Simulation summary

(1 1 0)-oriented SnTaTi2 surface [P4/mmm], 9.6 Å slab by WC => density of states within about 0.2 eV of the Fermi energy 1.132 states/eV per atom
(1 1 0)-oriented Ag5La4Sr surface [P4/mmm], 5.3 Å slab by PBEsol => density of states within about 0.2 eV of the Fermi energy 1.334 states/eV per atom
(1 1 0)-oriented CuIrTi4 surface [P4/mmm], 4.2 Å slab by r²SCAN => density of states within about 0.2 eV of the Fermi energy 1.398 states/eV per atom
(10-10)-oriented Pd6SiSn2 surface [P-62m], 18.0 Å slab by HSE06 => density of states within about 0.2 eV of the Fermi energy 0.218 states/eV per atom
(0001)-oriented Sn surface [P6_3/mmc], H-capped slab of thickness 15.1 Å by WC => density of states within about 0.2 eV of the Fermi energy 0.028 states/eV per atom
Ti4MoC4 [I4/m], (100) surface, 6.8 Å film by PBEsol => density of states within about 0.2 eV of the Fermi energy 0.476 states/eV per atom
(1 0 0)-oriented FeNi2Pt surface [I4/mmm], 3.6 Å slab by r²SCAN => density of states within about 0.2 eV of the Fermi energy 0.925 states/eV per atom, spin polarization near the Fermi level -65.32 %, largest local magnetic moment (spin contribution) 3.332 Bohr magnetons
(1 1 0)-oriented Al3Rh2Ti surface [P4/mmm], 6.2 Å slab by PBEsol => density of states within about 0.2 eV of the Fermi energy 0.797 states/eV per atom
(1 1 0)-oriented Ga2PdRu surface [P4/mmm], 8.6 Å slab by r2SCAN+SOC => density of states within about 0.2 eV of the Fermi energy 0.417 states/eV per atom
RhW, (110) slab, t_film ≈ 8 Å, surface ∥ parent {100}_cubic, outermost Rh → Ni by r²SCAN => density of states within about 0.2 eV of the Fermi energy 0.665 states/eV per atom
(1 1 0)-oriented Au2PdSn4 surface [C2/m], 7.8 Å slab by r2SCAN+D3(BJ)-ATM => density of states within about 0.2 eV of the Fermi energy 0.440 states/eV per atom
(1 1 0)-oriented Ag5Ti2 surface [I4/mmm], 6.1 Å slab by WC => density of states within about 0.2 eV of the Fermi energy 0.950 states/eV per atom
(1 1 0)-oriented GaInIr2 surface [P4/mmm], 10.5 Å slab by r2SCAN+SOC => density of states within about 0.2 eV of the Fermi energy 0.531 states/eV per atom
Fe2Se2Tl [I4/mmm] by r²SCAN (remark: doubtful: it relaxed to a cell whose proportions differ from the given one's by over 8%) => density of states within about 0.2 eV of the Fermi energy 0.604 states/eV per atom, spin polarization near the Fermi level -87.31 %, largest local magnetic moment (spin contribution) 3.262 Bohr magnetons
(1 0 0)-oriented CaNi4Sb2 surface [P4_2/mnm], 3.8 Å slab by r²SCAN => density of states within about 0.2 eV of the Fermi energy 1.225 states/eV per atom
Ag4Al3 [R3m], (11-20) surface, 7.3 Å film by HSE06 (remark: doubtful) => density of states within about 0.2 eV of the Fermi energy 0.301 states/eV per atom